Simulation summary

α-cristobalite SiO2(101) with 4.9 Q³ silanols/nm², C atom (in a molecule with no bond to the surface; bonded to 3 H and C; one of 3 alike) of intact adsorbed tBuNH2, coverage = 0.61/nm2
functional: HSE06 ΔSCF on r²SCAN+rVV10 geometries
remark: not checked against measurements
core-level C 1s binding-energy shift (relative to C bonded to 3 H and C in gaseous tBuNH2): 0.06 eV

monoclinic HfO2(-111) hydroxylated to 2.3 bridged and 2.3 terminal OH groups/nm², C atom (in C5H12CuSi; bonded to H, C, Si and Cu) of the adsorbed product of the step O-H* + Cu(hfac)(vtms) → O-Cu(vtms)* + Hhfac (vtms = vinyltrimethylsilane), coverage = 0.76/nm2
functional: HSE06 ΔSCF on r²SCAN+rVV10 geometries
remark: not checked against measurements; the product may have lower forms; less sure, as electrons probably drifted into a level that the hole pulls down
core-level C 1s binding-energy shift (relative to C bonded to H, C, Si and Cu in gaseous Cu(hfac)(vtms)): -0.80 eV